First-principles data

We ran DFT-PBEsol on ScTi9N9 [P-1] and found that its energy of formation is -1.9 eV/atom. We ran DFT-r2SCAN on UFeRh2 intermetallic [#123] and found that its energy of formation is -0.5 eV/atom.